Computed values

Task: estimate the rev-vdW-DF2//r²SCAN+rVV10 result for the removal of one surface atom as Ti(g) on rearranged form of bare C54-TiSi2(001), after adsorbing 5.1 N per nm² (1.57 nm² cell) (remark: not checked against measurements; a rebuilt layer, which a real surface needn't reach; an upper bound).
Answer: removal energy at the easiest site found, with any ligands taken from the surface 7.77 eV

Q: What does HSE06//r²SCAN+rVV10 give for the removal of one surface atom as SiS(g) on 4H-SiC(11-20) with 0.9 S per nm² adsorbed onto the initially bare surface (1.07 nm² cell) (remark: not checked against measurements; an upper bound)?
A: The removal energy at the easiest site found, with any ligands taken from the surface is 5.07 eV.

Q: What does rev-vdW-DF2//r²SCAN+rVV10 give for the removal of one surface atom as NH3(g) on reconstructed, initially bare β-Si3N4(0001) surface with 9.3 HF/nm² adsorbed (1.50 nm² cell) (remark: not checked against measurements; a rebuilt layer, which a real surface needn't reach; an upper bound)?
A: The removal energy at the easiest site found, with any ligands taken from the surface is 0.43 eV.

Task: estimate the RPBE//r²SCAN+rVV10 result for the removal of one surface atom as CCl(g) on diamond(100)-(2×1), with one H on each dimer atom, after replacing 7.9 H per nm² by Cl (1.01 nm² cell) (remark: not checked against measurements; an upper bound).
Answer: removal energy at the easiest site found, with any ligands taken from the surface 7.83 eV

Task: estimate the r²SCAN+rVV10 result for the removal of one surface atom as SiCl3(g) on Si(111) surface, reconstructed (2×2) with adatoms and rest atoms and initially bare, after adsorbing 5.9 HCl per square nanometre (1.53 nm² cell) (remark: not checked against measurements; a rebuilt layer, which a real surface needn't reach; an upper bound).
Answer: removal energy at the easiest site found, with any ligands taken from the surface 3.10 eV

Q: What does rev-vdW-DF2//r²SCAN+rVV10 give for the removal of one surface atom as AuF3(g) on initially bare Au(100), after adsorbing 11.9 F per nm² (1.34 nm² cell) (remark: not checked against measurements; a rebuilt layer, which a real surface needn't reach; an upper bound)?
A: The removal energy at the easiest site found, with any ligands taken from the surface is 2.70 eV.

Q: What does rev-vdW-DF2//r²SCAN+rVV10 give for the removal of one surface atom as CoBr3(g) on (111) surface of CoSi2, terminated by a Si-Co-Si trilayer and initially bare, after adsorbing 3.6 Br per square nanometre (1.10 nm² cell) (remark: not checked against measurements; an upper bound)?
A: The removal energy at the easiest site found, with any ligands taken from the surface is 5.62 eV.

Task: estimate the r²SCAN+rVV10 result for the removal of one surface atom as InCl(g) on initially bare InP(110), after adsorbing 10.9 Cl per nm² (1.47 nm² cell) (remark: not checked against measurements; a rebuilt layer, which a real surface needn't reach; an upper bound).
Answer: removal energy at the easiest site found, with any ligands taken from the surface 2.10 eV

Task: estimate the RPBE//r²SCAN+rVV10 result for the removal of one surface atom as ZnCl2(g) on initially bare wurtzite ZnO(10-10), after adsorbing 3.0 HCl per nm² (1.34 nm² cell) (remark: not checked against measurements; an upper bound).
Answer: removal energy at the easiest site found, with any ligands taken from the surface 2.27 eV

Q: What does RPBE//r²SCAN+rVV10 give for the removal of one surface atom as GeCl2(g) on Ge(111) terminated with 1 ML H (one per top Ge atom) and loaded with 3.2 HCl/nm² (1.25 nm² cell) (remark: not checked against measurements; a rebuilt layer, which a real surface needn't reach; an upper bound)?
A: The removal energy at the easiest site found, with any ligands taken from the surface is 1.47 eV.

Task: estimate the RPBE//r²SCAN+rVV10 result for the removal of one surface atom as TiCl4(g) on SrO-terminated, hydroxylated and reconstructed tetragonal SrTiO3(001) surface with two-Sr-bridging OH and lattice OH, after exchanging 6.6 OH per nm² for Cl (1.21 nm² cell) (remark: not checked against measurements; a rebuilt layer, which a real surface needn't reach; an upper bound).
Answer: removal energy at the easiest site found, with any ligands taken from the surface 5.92 eV

Task: estimate the r²SCAN+rVV10 result for the removal of one surface atom as H2O(g) on initially bare α-MoO3(010), after adsorbing 7.0 HBr per nm² (1.29 nm² cell) (remark: not checked against measurements; a rebuilt layer, which a real surface needn't reach; an upper bound; the slab may be too thin).
Answer: removal energy at the easiest site found, with any ligands taken from the surface 0.92 eV

Task: estimate the rev-vdW-DF2//r²SCAN+rVV10 result for the removal of one surface atom as RhF3(g) on clean Rh(100) surface after uptake of 20.9 F atoms/nm² (1.15 nm² cell) (remark: not checked against measurements; a rebuilt layer, which a real surface needn't reach; an upper bound; its electronic state is in doubt; r2SCAN+rVV10's magnetism here may be an artefact).
Answer: removal energy at the easiest site found, with any ligands taken from the surface 3.73 eV

Q: What does r²SCAN+rVV10 give for the removal of one surface atom as AlBr3(g) on hydroxylated α-Al2O3(0001) (15.3 nm⁻² bridging OH) with 5.1 nm⁻² of the OH exchanged for Br (1.37 nm² cell) (remark: not checked against measurements; a rebuilt layer, which a real surface needn't reach; an upper bound)?
A: The removal energy at the easiest site found, with any ligands taken from the surface is 2.62 eV.

Q: What does RPBE//r²SCAN+rVV10 give for the removal of one surface atom as SiF4(g) on F-substituted α-quartz SiO2(0001) (1.4 O nm⁻² removed from the clean siloxane surface, 2 F added per O removed) (1.44 nm² cell) (remark: not checked against measurements; an upper bound)?
A: The removal energy at the easiest site found, with any ligands taken from the surface is 4.50 eV.

Task: estimate the r²SCAN+rVV10 result for the removal of one surface atom as AlF3(g) on F-covered AlN(10-10) at a coverage of 6.5 F atoms/nm², starting from the clean surface (0.93 nm² cell) (remark: not checked against measurements; a rebuilt layer, which a real surface needn't reach; an upper bound).
Answer: removal energy at the easiest site found, with any ligands taken from the surface 8.37 eV

Q: What does r²SCAN+rVV10 give for the removal of one surface atom as H2O(g) on fluorinated m-HfO2(001), 7.6 bridging F nm⁻², after an uptake of 1.9 HF nm⁻² (1.05 nm² cell) (remark: not checked against measurements; an upper bound; the starting surface has a lower form)?
A: The removal energy at the easiest site found, with any ligands taken from the surface is 2.04 eV.

Task: estimate the HSE06//r²SCAN+rVV10 result for the removal of one surface atom as InF3(g) on F-substituted bixbyite In2O3(111) (initially bare, 3.4 O nm⁻² replaced, 2 F for each) (1.78 nm² cell) (remark: not checked against measurements; an upper bound).
Answer: removal energy at the easiest site found, with any ligands taken from the surface 4.46 eV

Q: What does r²SCAN+rVV10 give for the removal of one surface atom as SiO(g) on initially bare NiSi(010), in the setting Pnma, whose b is the shortest axis, after adsorbing 14.2 O per nm² (1.13 nm² cell) (remark: not checked against measurements; a rebuilt layer, which a real surface needn't reach; an upper bound; the starting surface has a lower form)?
A: The removal energy at the easiest site found, with any ligands taken from the surface is 5.35 eV.

Q: What does RPBE//r²SCAN+rVV10 give for the removal of one surface atom as TaO(g) on clean Ta(110) surface after uptake of 26.1 O atoms/nm² (0.92 nm² cell) (remark: not checked against measurements; a rebuilt layer, which a real surface needn't reach; an upper bound)?
A: The removal energy at the easiest site found, with any ligands taken from the surface is 6.09 eV.

Q: What does RPBE//r²SCAN+rVV10 give for the removal of one surface atom as WO2F2(g) on (2×1) O/W(110) surface (1/2 ML O in 3-fold hollows) with an additional 14.2 adsorbed F per nm² (1.13 nm² cell) (remark: not checked against measurements; a rebuilt layer, which a real surface needn't reach; an upper bound)?
A: The removal energy at the easiest site found, with any ligands taken from the surface is 0.89 eV.

Task: estimate the HSE06//r²SCAN+rVV10 result for the removal of one surface atom as NH3(g) on (0001) surface of GaN with an F : top-Ga ratio of 3 : 4, loaded with 7.6 HF/nm² (1.05 nm² cell) (remark: not checked against measurements; a rebuilt layer, which a real surface needn't reach; an upper bound; the polar slab has an unscreened field).
Answer: removal energy at the easiest site found, with any ligands taken from the surface 1.81 eV

Q: What does HSE06//r²SCAN+rVV10 give for the removal of one surface atom as GeH(g) on Si0.5Ge0.5(100)-(2×1):H surface (one H on each dimer atom) with 13.1 O per nm² then adsorbed (1.23 nm² cell) (remark: not checked against measurements; a rebuilt layer, which a real surface needn't reach; an upper bound; one random arrangement of the alloy)?
A: The removal energy at the easiest site found, with any ligands taken from the surface is 2.92 eV.

Q: What does rev-vdW-DF2//r²SCAN+rVV10 give for the removal of one surface atom as TaCl(g) on initially bare TaN(100) in its cubic phase, after Cl-for-N substitution of 2.6 N per nm² at 3 Cl per N (0.77 nm² cell) (remark: not checked against measurements; an upper bound; r2SCAN+rVV10's magnetism here may be an artefact; the starting surface has a lower form)?
A: The removal energy at the easiest site found, with any ligands taken from the surface is 8.22 eV.

Q: What does r²SCAN+rVV10 give for the removal of one surface atom as ZrF2(g) on initially bare ZrN(100), after replacing 9.5 N per nm² by 3 F each (0.84 nm² cell) (remark: not checked against measurements; a rebuilt layer, which a real surface needn't reach; an upper bound; its electronic state is in doubt)?
A: The removal energy at the easiest site found, with any ligands taken from the surface is 4.80 eV.

Q: What does HSE06//r²SCAN+rVV10 give for the removal of one surface atom as LaF3(g) on initially bare hexagonal La2O3(0001), after adsorbing 7.5 HF per nm² (1.20 nm² cell) (remark: not checked against measurements; a rebuilt layer, which a real surface needn't reach; an upper bound)?
A: The removal energy at the easiest site found, with any ligands taken from the surface is 7.09 eV.

Task: estimate the rev-vdW-DF2//r²SCAN+rVV10 result for the removal of one surface atom as Nb(g) on initially bare Nb(110), after adsorbing 4.3 Br per nm² (0.92 nm² cell) (remark: not checked against measurements; an upper bound).
Answer: removal energy at the easiest site found, with any ligands taken from the surface 8.56 eV

Q: What does r²SCAN+rVV10 give for the removal of one surface atom as PdBr2(g) on initially bare Pd(111), after adsorbing 11.4 Br per nm² (0.79 nm² cell) (remark: not checked against measurements; a rebuilt layer, which a real surface needn't reach; an upper bound; its electronic state is in doubt; r2SCAN+rVV10's magnetism here may be an artefact)?
A: The removal energy at the easiest site found, with any ligands taken from the surface is 2.86 eV.

Task: estimate the RPBE//r²SCAN+rVV10 result for the removal of one surface atom as Ir(g) on clean Ir(111) surface after uptake of 7.9 O atoms/nm² (0.76 nm² cell) (remark: not checked against measurements; an upper bound).
Answer: removal energy at the easiest site found, with any ligands taken from the surface 7.02 eV

Task: estimate the RPBE//r²SCAN+rVV10 result for the removal of one surface atom as CuCl(g) on initially bare Cu2O(111) after substitution of 0.8 O per nm², each by 2 Cl (1.24 nm² cell) (remark: not checked against measurements; a rebuilt layer, which a real surface needn't reach; an upper bound; its electronic state is in doubt).
Answer: removal energy at the easiest site found, with any ligands taken from the surface 2.07 eV

Task: estimate the r²SCAN+rVV10 result for the removal of one surface atom as HfF(g) on F-covered HfN(100) at a coverage of 9.8 F atoms/nm², starting from the clean surface (0.81 nm² cell) (remark: not checked against measurements; a rebuilt layer, which a real surface needn't reach; an upper bound; r2SCAN+rVV10's magnetism here may be an artefact).
Answer: removal energy at the easiest site found, with any ligands taken from the surface 7.83 eV

Q: What does HSE06//r²SCAN+rVV10 give for the removal of one surface atom as AsH3(g) on H-covered GaAs(110) at a coverage of 3.0 H atoms/nm², starting from the clean surface (1.35 nm² cell) (remark: not checked against measurements; an upper bound)?
A: The removal energy at the easiest site found, with any ligands taken from the surface is 2.34 eV.